compound, space group, system, theory, remark, isotropic part of the ²⁹Si hyperfine tensor [MHz], anisotropic part b of the silicon-29 hyperfine interaction (where A∥ = a + 2b) [MHz]
4H-SiC, P63mc, "Be on Si's site next to interstitial O, 4H polytype, charge -1, spin 1/2, on the quasi-cubic site of Si, about Cs symmetry, nucleus: Si with 4 C at 1.81 to 1.88 Å, 1.81 Å from the atom with the most spin, mean of 2 alike", PBEsol on HSE06 geometries, the isotropic part lacks core polarization, 25.8, 0.73